DFT results

Crystal & Space group & Case & Method & Remark & Result \\
\hline
Ag$_2$CdZn$_3$Ga$_2$S$_8$ & P1 & - & r²SCANh & - & magnetic moment 0.0 Bohr magnetons per atom \\
Sc$_4$Ag$_3$In & R$\bar{3}$m & - & DFT-r2SCAN & - & mean E$_{vac}$ for a set of vacancies 1.30 eV \\
BaTa$_2$V$_2$O$_{11}$ & R$\bar{3}$m & - & r²SCAN+U & - & modulus of rigidity 44 GPa; elastic modulus (E) 114 GPa \\
matlockite-type LaOCl & - & - & DFT-HSE06 & - & theoretical energy gap 5.8 eV \\
ordered Cd$_{0.5}$Zn$_{0.5}$S & P$\bar{4}$m2 & - & DFT-HSE06 & - & theoretical lowest direct bandgap 2.55 eV \\
LiBa$_2$Cu & P6$_3$/mmc & (0001) facet & DFT-r2SCAN & on (0001), next to Ba, Cu and Li & r²SCAN barrier height ΔE‡ for dissociating adsorbed N$_2$ 0.68 eV; N$_2$ dissociated-state energy with the fragments next to each other (r2SCAN meta-GGA) -2.27 eV \\
Ag$_{16}$CdIn$_{14}$TeSe$_{16}$S$_{16}$ & C2 & NSP calculation & HSEsol & - & volume 26 Å3/atom \\
half-Heusler MgCuSb & - & - & DFT-r2SCAN & - & mass density 5.88 g/cm3; formation energy with respect to competing phases -50 meV/atom; E$_{coh}$ 3.05 eV per atom; density of states at the Fermi level 0.11 per eV per atom \\